First-principles data

MgTaCo4Ga2 (P4/mmm), +2.25% uniaxial strain along [110] | PBEsol+DMFT | maximum PM-phase persistent d-shell moment 0.281 μ_B | largest instantaneous d-shell magnetic moment 1.399 μ_B | mass enhancement factor 1.567
orthorhombic Ti5C2N3 (Immm) | PBEsol+DMFT | maximum PM-phase persistent d-shell moment 0.110 μ_B | largest instantaneous d-shell magnetic moment 1.473 μ_B | mass enhancement factor 1.141
tetragonal strontium titanium nickel arsenide SrTiNiAs2 (I-4m2) | PBEsol+DMFT | maximum PM-phase persistent d-shell moment 0.074 μ_B | largest instantaneous d-shell magnetic moment 1.615 μ_B | mass enhancement factor 1.321
tetragonal TaTiPt2 intermetallic (P4/mmm), constrained to the TaTiRu2 lattice | PBEsol+DMFT | maximum PM-phase persistent d-shell moment 0.244 μ_B | largest instantaneous d-shell magnetic moment 1.621 μ_B | mass enhancement factor 1.107